| Formula | Symmetry | Case | Theory | Remark | Ionization potential (IP) [eV] | experimental value |
|---|---|---|---|---|---|---|
| VNICl₃ | - | S dopant on a Cl site (site 3 of 3) in a sheet, 5.56% S | LDA | doubtful | 6.42 | - |
| RbLiCdS₂(010) surface | C2/m | 6.3 Å film | HSE06 | - | 4.92 | - |
| In₆TeS₂Se₃ | - | two-dimensional (2D) nanosheet | r2SCAN+D3(BJ)-ATM+SOC | doubtful | 5.94 | - |
| B8 BaO(10-10) surface | - | 16.2 Å film | HISS | - | 2.75 | BaO (Fm-3m): ionisation energy 5 eV (photoemission threshold) |
| AgSbS₂(001) surface | P2/c | 16.2 Å film | HSEsol | - | 5.42 | - |
| FrK2CrO4 | I-42m | (100) surface, 12.7 Å film | r2SCAN | - | 2.80 | - |
| ZrTiI₄ | - | neutral Zr vacancy defect in a sheet, 36-atom cell | r2SCAN+D3(BJ)-ATM | - | 4.45 | - |
| Hg₂ZnSTe₂(100) surface | I-4m2 | 8.7 Å film | PBEsol | - | 5.03 | - |
| K₂Li₂HfSe₄(010) surface | C2/m | 8.0 Å film | N12-SX | - | 4.74 | - |
| Mg₂CdHgSe₄(010) surface | Cm | 10.7 Å film | r2SCAN | - | 6.12 | - |
| InGa2P2Sb | Cm | (010) surface, 6.2 Å film | SCAN+rVV10 | - | 5.31 | - |
| InTiF₅(010) surface | Imm2 | 13.4 Å film | HSE12 | - | 7.23 | - |
| InGa4As4Sb | Cm | (010) surface, 8.2 Å film | HISS | - | 5.49 | - |
| double perovskite Ba₂CaWO₆(110) surface | Fm-3m | 5.9 Å film | r2SCAN+rVV10 | - | 5.11 | - |
| In₄Se₃S | - | Ga dopant on an In site (site 1 of 4) in a sheet, 12.5% Ga | PBEsol+D3(BJ) | - | 5.99 | - |
| AuSnInSe₃(110) surface | Cmcm | 11.5 Å film | HSE06 | - | 5.68 | - |
| CsTl₂NbTe₄(001) surface | I-42m | 4.5 Å film | PBEsol | - | 5.33 | - |
| Mg₂Zn₃S₄Te(11-20) surface | R3m | 3.9 Å film | PBEsol | - | 6.01 | - |
| Cs₂LiCrBr₆(10-10) surface | P-3m1 | 12.9 Å film | PBEsol | - | 5.12 | - |
| KHBr2 | P63/mmc | (11-20) surface, 5.1 Å film | HSE06 | - | 7.67 | - |
| Bi2SbGaTe6 | - | sheet | optPBE-vdW | - | 5.33 | - |
| monoclinic wolframite ScNbO₄(010) surface | - | 11.3 Å film | mBEEF | - | 7.49 | - |
| SnGe5 | P21/m | (010) surface, 4.1 Å film, hydrogen-capped | HSE06 | - | 5.22 | - |
| FrLiZnPo₂(100) surface | I-4m2 | 4.6 Å film | HSE06 | - | 4.91 | - |